Task: estimate the r2SCAN meta-GGA result for KH2PO4 (potassium dihydrogen phosphate) in P-1.
Answer: mean Bader basin volume (K) 19.8 Å³, mean Bader basin volume (H) 1.2 Å³, mean Bader basin volume (P) 2.9 Å³ and mean Bader basin volume (O) 17.8 Å³

Q: What does r2SCAN meta-GGA give for Zn4In2O7 in P63/mmc?
A: The mean Bader basin volume (Zn) is 11.0 Å³, the mean Bader basin volume (In) is 12.2 Å³ and the mean Bader basin volume (O) is 13.7 Å³.

Task: estimate the r²SCAN+rVV10 result for Sr2LaAgTe4 in P2/m.
Answer: mean Bader basin volume (Ag) 23.0 Å³, mean Bader basin volume (Sr) 20.4 Å³, mean Bader basin volume (La) 23.4 Å³ and mean Bader basin volume (Te) 46.8 Å³

Q: What does r²SCAN+rVV10 give for TlIBr3 in P-1?
A: The mean Bader basin volume (Tl) is 30.9 Å³, the mean Bader basin volume (I) is 32.8 Å³ and the mean Bader basin volume (Br) is 34.9 Å³.

Q: What does r²SCAN+rVV10 give for Rb5N2I4 in P2/m?
A: The mean Bader basin volume (Rb) is 29.4 Å³, the mean Bader basin volume (N) is 19.7 Å³ and the mean Bader basin volume (I) is 55.6 Å³.

Task: estimate the r2SCAN meta-GGA result for Ho4CoCd in F-43m.
Answer: mean Bader basin volume (Ho) 22.1 Å³, mean Bader basin volume (Co) 26.6 Å³ and mean Bader basin volume (Cd) 30.6 Å³

Task: estimate the r²SCAN+rVV10 result for C6H6NO6P in P21.
Answer: mean Bader basin volume (C) 10.2 Å³, mean Bader basin volume (H) 4.1 Å³, mean Bader basin volume (P) 2.8 Å³, mean Bader basin volume (O) 16.4 Å³ and mean Bader basin volume (N) 6.8 Å³

Task: estimate the r²SCAN+U result for Cd4CrPaO8 in R3m.
Answer: mean Bader basin volume (Cd) 15.0 Å³, mean Bader basin volume (Cr) 8.2 Å³, mean Bader basin volume (Pa) 19.4 Å³ and mean Bader basin volume (O) 13.6 Å³

Q: What does r2SCAN meta-GGA give for Pd2Ag3 in P21/m?
A: The mean Bader basin volume (Pd) is 16.7 Å³ and the mean Bader basin volume (Ag) is 16.4 Å³.

Task: estimate the r²SCAN+U result for Bi2CuF11 in P-1.
Answer: mean Bader basin volume (Bi) 13.0 Å³, mean Bader basin volume (Cu) 8.8 Å³ and mean Bader basin volume (F) 14.9 Å³

Task: estimate the r2SCAN meta-GGA result for BaCaAg2P2 in P-3m1.
Answer: mean Bader basin volume (Ba) 26.5 Å³, mean Bader basin volume (Ca) 13.6 Å³, mean Bader basin volume (Ag) 22.3 Å³ and mean Bader basin volume (P) 27.6 Å³

Task: estimate the r2SCAN meta-GGA result for RhGeO4 in I41md.
Answer: mean Bader basin volume (Rh) 10.6 Å³, mean Bader basin volume (Ge) 6.1 Å³ and mean Bader basin volume (O) 10.6 Å³

Task: estimate the r2SCAN meta-GGA result for Mg2Ag3Au3 in Immm.
Answer: mean Bader basin volume (Mg) 5.7 Å³, mean Bader basin volume (Ag) 19.1 Å³ and mean Bader basin volume (Au) 23.8 Å³

Task: estimate the r²SCAN+rVV10 result for YSc3Te2 in C2/m.
Answer: mean Bader basin volume (Y) 17.6 Å³, mean Bader basin volume (Sc) 19.2 Å³ and mean Bader basin volume (Te) 37.7 Å³

Task: estimate the r2SCAN meta-GGA result for Y3Mg3CuSn2 in P-62m.
Answer: mean Bader basin volume (Y) 18.3 Å³, mean Bader basin volume (Mg) 8.3 Å³, mean Bader basin volume (Cu) 44.8 Å³ and mean Bader basin volume (Sn) 44.7 Å³

Task: estimate the r2SCAN meta-GGA result for Ca4CuAgN2 in Amm2.
Answer: mean Bader basin volume (Ca) 14.1 Å³, mean Bader basin volume (Cu) 27.8 Å³, mean Bader basin volume (Ag) 31.4 Å³ and mean Bader basin volume (N) 20.7 Å³